Task: estimate the HSE06+D3(BJ) result for C4HN5 in P21/c (at 2 GPa).
Answer: theoretical band gap Eg 4.94 eV